At the HSE06+D3 level, CuInSe₄Sn (space group I-4, no. 82) shows an E_f of -0.47 eV/atom.